| formula | symmetry | functional | remark | heat of formation [eV atom⁻¹] |
|---|---|---|---|---|
| Sc2TaNbN4 | P-6m2 | GGA-PBEsol | doubtful: it includes the strain energy of another functional's geometry | -1.84 |